| Formula | System | Theory | Remark | ΔE for cation relaxation from the neutral equilibrium structure [eV] |
|---|---|---|---|---|
| gaseous MoF5(NHMe) | name: pentafluoro(methylamido)molybdenum | ωB97M-V//ωB97X-D3(BJ) | the ion is at best metastable | -1.12 |